{"formula": "reaction Ru(CH2CHCH2)2(cod)* → Ru(cyclo[CCH2CH2CHCHCH2CH2CH])(CH2CHCH2)2* + H* on Ru(0001) precovered with 7.5 O per nm²", "case": "1.59 nm² cell, cod: 1,5-cyclooctadiene", "xc": "harmonic transition-state theory on optB88-vdW//rev-vdW-DF2", "remark": "the same calculation in rev-vdW-DF2 missed its lab check on clean surfaces' barriers; the barrier may be too high, as the path starts above the reactants' lowest state; any barrier to entering the layer is left out; may be too fast, as any rise to the separated fragments isn't counted", "log10 of the reactive uptake coefficient at 300 °C, excluding site blocking by the layer": -1.8}